HSE06 hybrid DFT predicts that ordered Cs$_{0.5}$Rb$_{0.5}$LiMoO$_4$ in P3 (remark: doubtful) has a harmonic mean of the directional hole effective masses of 5.340 mₑ.
r2SCAN+D3(BJ) predicts that Hg$_3$Mg$_6$SeS$_5$Te$_3$ in P31m has a harmonic mean of the directional hole effective masses of 0.252 mₑ.
DFT-LDA gives ordered CsMgZn$_3$As$_{2.5}$P$_{0.5}$ in Fmm2 (remark: doubtful: the gap is so narrow that the bands may be inverted) a harmonic mean of the directional hole effective masses of 0.257 mₑ.
r2SCAN+rVV10 gives a sheet of KSnFI2 in P21/m (1 layer) a harmonic mean of the directional hole effective masses of 0.688 mₑ.